Computed values

* SnHgS2 (P3m1), +1.5% uniaxial strain along [11-20]: DFT-HSE06 energy difference ΔE with respect to the unstrained lattice 1.224 meV/atom, uniaxial normal stress (compression negative) 1.010 GPa